| Crystal | Symmetry | System | Theory | Substitution energy E$_{sub}$ [eV] |
|---|---|---|---|---|
| rhombohedral K$_{2}$MnGeF$_{6}$ | R$\bar{3}$ | In$_\text{Ge}$ defect, 1 out of 4 | r2SCAN meta-GGA | -0.62 |
| WC-type RuB | - | In$_\text{Ru}$ defect, 1 out of 18 | MACE-MPA-0 (machine-learned potential) | 3.20 |